Simulation summary

Task: estimate the HSE06 result for the Li(Si) defect in Si-I (with the pure elements as reservoirs) (remark: not checked against measurements).
Answer: energy of defect formation with the Fermi level at the gap centre 3.40 eV, thermodynamically stable charge state at EF = E_VBM + Eg/2 0.00 e, defect formation energy at the valence band maximum (q = +1) 3.21 eV, defect formation energy at the valence band maximum (q = 0) 3.40 eV, defect formation energy at the valence band maximum (q = -1) 3.98 eV and defect formation energy at the valence band maximum (q = -2) 5.04 eV

Q: What does r2SCAN give for a Ga atom (with a share of the trapped electrons; neighbours O at 1.90, 1.94 and 1.97 Å; nearest metal In at 2.71 Å; 1.58 Å from the defect) at an O vacancy holding one H (charge -1; as H on metal; the missing O was bonded to 1 In and 2 Ga; nearest metals Ga at 1.6 Å, In at 1.6 Å, Ga at 2.2 Å, In at 3.1 Å and Ga at 3.6 Å) in non-crystalline InGaZnO₄ formed by cooling at 3 kelvin per picosecond (remark: not checked against measurements; a learned potential made the glass; metals trap two of the electrons, and in HSE06 such forms are almost never as stable as charge +1; without the cell's charged background, about 0.2 eV higher per unit of positive charge; with the core hole its sign may differ)?
A: The initial-state ΔBE(Ga 1s) vs. the Ga mean in the defect-free film is 0.12 eV and the initial-state Ga 1s core-level binding energy shift relative to the same atom in the defect-free structure is -0.29 eV.

Q: What does rev-vdW-DF2 give for adsorbed NH₂ on Mo(110) with preadsorbed (CH₃)₃CN at 1.7 per nm² (1.75 nm² cell)?
A: The net charge of the adsorbed species by Bader analysis is -0.52 e, the change in surface work function after adsorption is -0.13 eV and the highest harmonic wavenumber of the adsorbate is 3397 cm-1.

Q: What does optB88-vdW//rev-vdW-DF2 give for Ti(NH₂)Cl₂(a) → TiCl₂(a) + NH₂(a), TiN(100), N/Ti termination (remark: the same calculation in rev-vdW-DF2 missed its lab check)?
A: The forward activation barrier from the adsorbed reactant is 1.30 eV.

Q: What does rev-vdW-DF2 give for the band of the O-H stretch of OH bonded to Si (2 modes per cell) at the reacting site before the step O-H* + Si(nPr)Cl3 → O-Si(nPr)Cl2* + HCl on α-cristobalite SiO2(101) with 4.9 single silanols per nm² (1.6 nm² cell)?
A: The average length of the stretching bonds is 0.976 Å.

Q: What does transition-state theory on rev-vdW-DF2//r2SCAN+rVV10 (no better than guessing on published processes) give for the initial uptake of tricarbonyl(2,3-dimethylbutadiene)ruthenium with no inhibitor on amorphous WO3 with 4.1 OH per nm² (a model of tungsten's native oxide) versus methylated amorphous SiO2 (a model of SiOCH), with 2.8 Si-CH3 and 1.4 OH per nm² (precursor at 10 Pa) (remark: this method missed its lab check on sticking probabilities; first steps on ideal surfaces, not a film's selectivity; one patch of a glass that a learned potential made; the limits are for a further step that takes 1 s or no time; the slab may have a lower form; this approach missed its lab check on selectivity; uptake on SiOCH may be too low; uptake on oxidised W may be too low)?
A: The lower limit of log10 of the uptake rate on oxidised W over that on SiOCH at 150 °C is 1.8, the lower limit of log10 of the uptake rate on oxidised W over that on SiOCH at 250 °C is -1.2, the lower limit of log10 of the uptake rate on oxidised W over that on SiOCH at 350 °C is -1.4, the upper limit of log10 of the uptake rate on oxidised W over that on SiOCH at 150 °C is 8.3, the upper limit of log10 of the uptake rate on oxidised W over that on SiOCH at 250 °C is 9.1 and the upper limit of log10 of the uptake rate on oxidised W over that on SiOCH at 350 °C is 8.2.

Task: estimate the harmonic transition-state theory on rev-vdW-DF2 result for the reaction Ru(chd)(CO)3* → Ru(cyclo[CH2CHCHCHCHCH])(CO)3* + H* on Ru(0001) precovered with 10.1 H per nm² (1.59 nm² cell, chd: 1,3-cyclohexadiene) (remark: this method missed its lab check on clean surfaces' barriers; the search may have missed a lower arrangement of the layer; may be too fast, as any rise to the separated fragments isn't counted).
Answer: log10 of the forward rate constant in s⁻¹ at 200 °C 6.6, log10 of the forward rate constant in s⁻¹ at 300 °C 7.9, log10 of the forward rate constant in s⁻¹ at 400 °C 8.9 and log10(reaction probability per collision from the gas) at 300 °C, site blocking by the layer ignored 0.0

Task: estimate the PBEsol result for Si-substituted wurtzite Al₀.₆₇Sc₀.₃₃N (cation-site fraction 12.5%) with compensating cation vacancies (cation-site fraction 4.17%) (stress-free, one quasi-random Al24Sc16Si6N48 cell) (remark: the same calculation in r2SCAN+rVV10 missed its lab check).
Answer: kt² 17.9 %

Q: What does r2SCAN+rVV10 give for vacancy-compensated In-doped Pca2₁ HfO₂, In on 6.25% of cation sites and vacancies on 1.56% of O sites ((111) film at 0% biaxial strain, one quasi-random Hf30In2O63 cell)?
A: The Bader charge of In (average) is 2.01 e, the Bader charge of Hf (average) is 2.73 e and the Bader charge of O (average) is -1.36 e.

Q: What does r2SCAN give for an O atom (neighbours Ga at 1.89 Å (which has 3 O), Zn at 2.04 Å (4 O), In at 2.13 Å (4 O), In at 2.46 Å (6 O); 2.41 Å from the defect) at an O vacancy (charge +1; the missing O was bonded to 1 In, 1 Ga and 1 Zn; nearest metals Ga at 1.8 Å, Zn at 1.9 Å, In at 2.4 Å, Zn at 3.3 Å and Zn at 3.4 Å) in amorphous In-Ga-Zn-O (In:Ga:Zn = 2:1:2) (remark: a learned potential made the glass; this form is never the stable one in HSE06)?
A: The spin-up minus spin-down s-electron count in the atomic PAW sphere is 0.004 electrons and the on-site p spin magnetisation within the PAW radius is 0.059 electrons.

Task: estimate the transition-state theory on optB88-vdW//r2SCAN+rVV10 result for tricarbonyl(trimethylenemethane)ruthenium adsorbed on a full inhibitor layer of HCOOH (bound by HCOOH + NH2* → CHO2* + NH3; 4.3 per nm²) on a-Si₃N₄ with 4.3 NH₂/nm² and 4.3 NH/nm² (1.16 nm² cell, gas at 10 Pa) (remark: not checked against measurements; one patch of a glass that a learned potential made; the slab has a lower form; with estimated vibrations).
Answer: log10(θ) at adsorption-desorption equilibrium for the intact molecule, 250 °C, reactions ignored -6.8

Q: What does DD-PBE0 on HSE06 geometries give for the F(O) defect in monoclinic HfO₂ [P2₁/c, #14] (charge 0, spin 1/2, on the O site with 3 Hf at a mean 2.08 Å, about C1 symmetry, nucleus: Hf with 7 O at 2.04 to 2.25 Å, 3.53 Å from the atom with the most spin) (remark: hardly checked against measurements for such a metal; the orbital term is left out, and may be large; the isotropic part lacks core polarization)?
A: The isotropic hyperfine coupling constant of ¹⁷⁷Hf is 11.4 MHz and the b(¹⁷⁷Hf) in A∥ = a + 2b is -0.35 MHz.

Q: What does r2SCAN give for a Ga atom (with a share of the trapped electrons; neighbours O at 1.83, 1.87 and 1.90 Å; nearest metal Ga at 2.59 Å; 1.48 Å from the defect) at an O vacancy (charge 0; the missing O was bonded to 1 In and 2 Ga; nearest metals Ga at 1.5 Å, Ga at 1.5 Å, In at 2.3 Å, Ga at 2.7 Å and Ga at 3.5 Å) in amorphous In-Ga-Zn-O (In:Ga:Zn = 2:3:1) (remark: not checked against measurements; a learned potential made the glass; with the core hole its sign may differ)?
A: The initial-state ΔBE(Ga 1s) vs. the Ga mean in the defect-free film is 0.08 eV and the initial-state Ga 1s core-level binding energy shift relative to the same atom in the defect-free structure is 0.10 eV.

Task: estimate the rev-vdW-DF2//PBE0-D3(BJ) result for the gas-phase reaction PtF5 → PtF4 + F (remark: not checked against measurements; spin-orbit coupling is treated only roughly).
Answer: heat of reaction, ΔH, at 298 K 176.5 kJ/mol

Task: estimate the CCSD(T)//ωB97X-D3(BJ) result for the gas-phase reaction e + SrCl → Sr⁺ + Cl + 2e (remark: not checked against measurements).
Answer: thermochemical threshold at 0 K 9.84 eV

Q: What does LC-ωPBE-D3(BJ)/SMD//B3LYP-D4 with no outer waters give for the aqueous conversion of [In(NO3)2(H2O)4]⁺ (octahedral, singlet, ligand bound by 2 O) to [In(NO3)2(H2O)4]⁺ (pentagonal bipyramidal, singlet, ligand bound by 3 O) (ligand, in any protonation state: nitrate) (remark: not checked against measurements)?
A: The ΔG⦵ at 25 °C is -6.5 kJ/mol.

Q: What does transition-state theory on HSE06-D3(BJ)//r2SCAN+rVV10 give for the reaction MoCp2H2 → MoH(C5H5)2* + H* (MoCp2H2 = bis(cyclopentadienyl)dihydridomolybdenum) on Cu₂O(100) surface bearing 5.6 bridging OH groups per nm², representing the native oxide of copper (1.43 nm² cell, gas at 10 Pa) (remark: r2SCAN+rVV10 missed its lab check on sticking probabilities; a lower path may exist)?
A: The activation energy for reaction out of the adsorbed state from the Arrhenius equation at 250 °C is 2.11 eV, the decadic logarithm of the rate coefficient in s⁻¹ for reaction out of the adsorbed state at 250 °C is -8.0, the log10 of the rate constant of the reverse reaction in s⁻¹ at 250 °C is -3.4 and the log10 of the forward turnover frequency in s⁻¹ at 250 °C, neglecting the reverse reaction is -10.6.

Task: estimate the r2SCAN-D4//ωB97X-D3(BJ) result for the vapor-phase ligand redistribution TiF₄ + Al(N(CH₃)₂)3 → Ti(N(CH₃)₂)F₃ + Al(N(CH₃)₂)2F (remark: not checked against measurements).
Answer: reaction enthalpy ΔHr (298 K) -32.7 kJ/mol

Task: estimate the r2SCAN result for polar orthorhombic (Pca21) HfO2 with Dy on 12.5% of the cation sites and compensating vacancies on 3.12% of the O sites (stress-free, one quasi-random Hf28Dy4O62 cell, uniform polarization reversal with the polar and spacer layers swapping roles) (remark: not checked against measurements).
Answer: polarization reversal barrier 49.7 meV per formula unit, energy of the switched state relative to the initial state, with the dopant sites unchanged 40.9 meV per formula unit and spontaneous polarisation along c, taken as half the switched charge 41.5 μC/cm²

Q: What does RPBE//PBE0-D3(BJ) give for the gas-phase reaction SiHF3 → SiF2 + HF (remark: the same calculation in ωB97M-V missed its lab check on main-group barriers)?
A: The transition-state enthalpy relative to reactants at 298 K, one step is 314.5 kJ/mol.

Task: estimate the ωB97M-V/SMD//B3LYP-D4 result for the aqueous reaction H2O + Al(OH)2(OAl(OH)2(H2O))(H2O) → Al(OH)3(H2O) + Al(OH)3(H2O) (undissociated molecules at 1 mol/L in pure water, no explicit solvent) (remark: checked against only a few measurements).
Answer: free energy of reaction ΔGr (T = 25 °C) 35.4 kJ/mol and electronic energy change of the reaction 63.4 kJ/mol